DFT results

- bare Ir(111), band of the symmetric C-H stretch of CH2 bonded to C and Zn (one mode per cell) at the reacting site before the step ZnEt* → Zn* + Et* (earlier: ZnEt2 dissociates at its bond to Et), 1.0 nm² cell: r²SCAN+rVV10 (remark: such values missed their lab check in r2SCAN+rVV10; noisy force constants) ω_harm 3019 cm⁻¹, 0→1 transition wavenumber (Morse oscillator estimate) 2887 cm⁻¹, harmonic freq. (deuterated, H → D) 2192 cm⁻¹
- clean (10-10) facet of AlN, ordered monolayer of the phosphonic acid C6H2F5O3P (R-PO(OH)2 → RPO3H* + H*, R = pentafluorophenyl, H* on a surface anion), Γ = 3.24 molecules nm⁻², 2/cell: r²SCAN+rVV10 on rev-vdW-DF2 geometries (remark: this kind of calculation missed its lab check; such changes were mostly too negative; protons moved, so the layer isn't quite the equation's product) ΔWF upon coating (vacuum-level offset, band bending not included) 2.40 eV
- quartz (silica) in P3221, defect pair of lithium in an interstitial position and a substitutional magnesium impurity at the silicon site, net spin moment: 1 μB for charge 0, 0 μB for charge -1: DFT (r2SCAN) (remark: the carrier changes its orbital on the way; from an extrapolated curve; such barriers missed their lab check, and real ones can be far lower) Eb,p (classical, CC diagram, q = -1 before capture) 0.14 eV
- CuAu-I ordered InGaAs2 in P-4m2, Fe on Ga's site, net spin 5 μB at charge 0 and 4 μB at charge -1: DFT (r2SCAN) (remark: one charge would lose its carrier to a band; such values missed their lab check) relaxation energy in charge state 0, from the equilibrium geometry of charge state -1 0.07 eV, SHR in charge state 0, from the geometry of charge state -1 3.6, ħΩ (charge 0, 0/-1 configuration coordinate) 17 meV, relaxation energy in charge state -1, from the equilibrium geometry of charge state 0 0.07 eV, SHR in charge state -1, from the geometry of charge state 0 3.6, ħΩ (charge -1, 0/-1 configuration coordinate) 17 meV
- amorphous In-Ga-Zn oxide (In:Ga:Zn = 1:3:2), Ga atom (bonded to 5 O at 1.88 to 2.01 Å), defect-free, quenched sample 8: HSE06 on r²SCAN geometries (remark: such values missed their lab check; a learned potential made the glass) C_Q (e²qQ/h) of ⁷¹Ga 24.8 MHz
- amorphous In-Ga-Zn-O (In:Ga:Zn = 2:3:1), Ga atom (bonded to 5 O; 3.78 Å from the defect) at an O vacancy (charge 0; the missing O was bonded to 1 In and 2 Ga; nearest metals Ga at 1.6 Å, Ga at 1.6 Å, In at 2.3 Å, Ga at 3.5 Å and Ga at 3.8 Å): DFT (r2SCAN) (remark: not checked against measurements; a learned potential made the glass; with the core hole its sign may differ) Ga 1s binding energy shift without final-state effects, relative to the Ga average in the defect-free film 0.66 eV, Ga 1s binding energy shift in the initial-state approximation, relative to the same atom without the defect 0.16 eV
- amorphous ternary oxide containing gallium and zinc in a mole ratio of 5 to 1, O atom (bonded to 4 Ga at 1.89 to 2.04 Å), pristine, quenched model 8: HSE06 on r²SCAN geometries (remark: such values missed their lab check; a learned potential made the glass) C_Q (e²qQ/h) of ¹⁷O 1.67 MHz
- BN in F-43m, Bi on B's site, with the pure elements as reservoirs: hybrid DFT (HSE06) (remark: not checked against measurements) formation energy in the +2 charge state with the Fermi level at the valence band maximum 11.57 eV
- reaction Ni(acac)2* → Ni(acac)* + acac* on Ni/Si-terminated NiSi(111) precovered with 5.2 Cl per nm², 1.54 nm² cell, acac: acetylacetonate: rev-vdW-DF2 (remark: this method missed its lab check on clean surfaces' barriers; the layer rearranges into a higher form than its reference, and a lower one may exist; the search may have missed a lower arrangement of the layer; a lower path may have been missed; the saddle is mainly another motion than the bond's breaking; DFT didn't follow the whole path) barrier height from the adsorbed reactant to the transition state 0.41 eV
- the reaction Rh(cod)(Cp)* + H* → Rh(cod)* + CpH* on Rh(100), cod: 1,5-cyclooctadiene: harmonic transition-state theory on RPBE//rev-vdW-DF2 (remark: the path may rise further; only an estimate, as no saddle converged) log10 of the forward rate constant in s⁻¹ at 200 °C, per site at unit coverages 9.8, log10 of the forward rate constant in s⁻¹ at 300 °C, per site at unit coverages 10.2, log10 of the forward rate constant in s⁻¹ at 400 °C, per site at unit coverages 10.4, common logarithm of the rate constant of the back reaction in s⁻¹ per site, at 300 °C and unit coverages 0.8
- amorphous ternary oxide containing indium and gallium in a mole ratio of 1 to 2, Ga atom (bonded to 4 O; 2.88 Å from the defect) at an O vacancy (charge 0; the missing O was bonded to 3 Ga; nearest metals Ga at 1.6 Å, Ga at 1.7 Å, Ga at 2.3 Å, Ga at 2.9 Å and Ga at 3.1 Å): DFT (r2SCAN) (remark: not checked against measurements; a learned potential made the glass; with the core hole its sign may differ) Ga 1s binding energy shift without final-state effects, relative to the Ga average in the defect-free film -0.39 eV, Ga 1s binding energy shift in the initial-state approximation, relative to the same atom without the defect -0.07 eV
- near-interface Si vacancy at SiO2 on Si(001) (model 3), 4.9 Å deep on the Si side of interface 1, 4 Si bonds at the site: hybrid DFT (HSE06) (remark: one site in one model) net spin moment, q = +2 0.00 μ_B, d(Si–Si), shortest across the vacancy in the +2 charge state 2.95 Å